Zr2Ta3Ga4 (space group P2_1/c)
functional: r2SCAN
cell volume per atom: 17.6 Å³ per atom